Calculated properties

A surface Zn atom (bonded to 3 O, and to F of the adsorbate; 1.7 Å below the adsorbate-free surface's top heavy atom) beside reacted CF2 (split into CF (on Ga and O) and F (on Ga and Zn)) on bare non-crystalline InGaZnO4 (coverage 0.86 × 10¹⁴ cm⁻²) was studied in PBEsol ΔSCF on r2SCAN+rVV10 geometries (remark: its lab check passed, but had no case like this; one small patch, and a learned potential made the glass; other products may be lower), where its Zn 2p3/2 core-level shift with respect to the substrate line equals 0.46 eV.